r²SCAN-D4//ωB97X-D3(BJ) predicts that the gas-phase dissociative electron attachment e⁻ + Ru(EtCp)Me → Ru(EtCp) + CH3⁻ (remark: not checked against measurements) has a 0 K thermochemical limit for the reaction of 3.07 eV.
B2GP-PLYP-D3(BJ)//ωB97X-D3(BJ) predicts that the RuCl(NH2) + Cl⁻ channel of DEA to gaseous RuCl2(NH2) (remark: not checked against measurements) has a 0 K thermochemical limit for the reaction of -0.33 eV.
transition-state theory on rev-vdW-DF2//r²SCAN+rVV10 (no better than guessing on published processes) predicts that the initial uptake of MoOCl4 after the inhibitor (dimethylamino)trimethylsilane (100 Pa; a layer with a one-molecule gap in each cell wherever it stays) on clean Mo(110) vs. amorphous SiO2 with 4.1 OH/nm² (precursor supplied at 10 Pa) (remark: this method missed its lab check on sticking probabilities; first steps on ideal surfaces, not a film's selectivity; one patch of a glass that a learned potential made; the slab has a lower form; this approach missed its lab check on selectivity; uptake on Mo(110) may be too high) has a log10 of the uptake rate ratio of Mo(110) to SiO2 at 250 °C of 8.7.
RPBE on rescaled rev-vdW-DF2 geometries predicts that a substitutional Zn atom in the top layer of Rh(100) (remark: the same calculation in rev-vdW-DF2 missed its lab check on pure metals) has a formation energy of substitutional Zn on the Rh site (referenced to the elemental solids) of -1.02 eV and a segregation energy ΔE_seg referenced to a like site 3.7 Å beneath the surface (negative values favour this site) of -0.64 eV.
RPBE//r²SCAN+rVV10 gives the reaction PH3(g) + CH3* → PH2* + CH4(g) (exchange with a surface group; the molecule's H atom bonds to the surface group's C atom, and the rest of the molecule stays on the surface) at a surface Ga atom on otherwise clean (110)-oriented GaAs surface (H on an adjacent As, 1.35 nm² surface cell) (remark: not checked against measurements) a reactant adsorption energy (negative if bound) of -0.21 eV, an energy change on going from the separated reactants to the separated products of -0.67 eV, a product-complex energy relative to the separated reactants (products adsorbed, not yet desorbed) of -0.49 eV and an energy of desorption of the gaseous product of -0.18 eV.
HSE06 on r²SCAN+rVV10 geometries predicts that a free-standing (010) slab of monoclinic (P21/c) Hf0.5Zr0.5O2 with 7 cation layers (clean surfaces, Hf and Zr occupying alternate lattice planes) (remark: not checked against measurements; the k-mesh can miss a band edge) has an IP (average of both sides) of 8.99 eV, an electron affinity E_vac − EC (avg. of both sides) of 3.79 eV and a calculated E_gap (counting any surface states) of 5.20 eV.
BEEF-vdW on rev-vdW-DF2 geometries gives an ordered monolayer of the amine C6H7N (R-NH2 → RNH2*, R = phenyl) on bare W(110) substrate (remark: this kind of calculation missed its lab check) a grafting density giving the lowest per-molecule energy (of 3.54, 4.04 and 4.72) of 3.54 molecules/nm².
rev-vdW-DF2 gives solid Ga(tBu-dad)I2 (molecular crystal, space group P21, 2 formula units per primitive cell) a mass per unit volume of 2.012 g/cm3 and a unit-cell length along the unique axis of 10.707 Å.
optB88-vdW//r²SCAN+rVV10 predicts that the reaction Ru(EtCp)2 → C14H17Ru* + H* (by C-H scission, and then H2O leaves to the gas, taking the surface's OH with it; Ru(EtCp)2 = bis(ethylcyclopentadienyl)ruthenium) on Cu2O(100) with a bridging OH density of 5.6 nm⁻², as a model of the native oxide on Cu (cell footprint 1.43 nm²) (remark: not checked against measurements) has an energy of the adsorbed products relative to the separated reactants, with surface annealing of -0.95 eV, a reaction energy between isolated reactants and isolated products, surface annealed of -0.46 eV and an energy required to desorb the gaseous product of 0.49 eV.
DFT (LDA) gives the 4-formula-unit SrTiO3 perovskite supercell with 1 Hf substituted for Ti (coherent epitaxial (001) film on SrMoO3, P1 symmetry, pseudocubic a ≤ b, single-domain state at 0 K and constant strain) (remark: the same calculation in r2SCAN+rVV10 missed its lab check; for one orientation of the dopants; seems to include a switch that may be irreversible; the cell is polar, so this may be a frozen ferroelectric's response; r2SCAN+rVV10 missed a lab check of how strain shifts anatase's soft mode; omits the quantum motion that keeps real SrTiO3 non-polar) an induced polarization along the film normal at E = 1 MV/cm (softer bias polarity) of 28.53 μC cm⁻² and an energy density ∫E dP on charging to 1 MV/cm in the softer of the two out-of-plane directions of 4.72 J/cm³.
r²SCAN + Boltzmann transport with a constant relaxation time predicts that hexagonal Laves phase ReBe2 (after r2SCAN structural relaxation) (remark: this method missed its lab check on Hall coefficients for a constant mean free path) has an ordinary Hall coefficient R0 at 295 K in a weak field parallel to a (negative for electron-like carriers) of 0.130 ×10⁻¹⁰ m³/C, a normal Hall coefficient at 295 K in a weak magnetic field parallel to c (negative for n-type conduction) of -2.27 ×10⁻¹⁰ m³/C and a direction-averaged ordinary low-field Hall coefficient RH at 295 K (negative for electrons) of -0.671 ×10⁻¹⁰ m³/C.
RPBE//PBE0-D3(BJ) predicts that the gas-phase reaction MoOBr2 → MoBr2 + O (remark: not checked against measurements) has a heat of reaction, ΔH, at 298 K of 672.3 kJ mol⁻¹.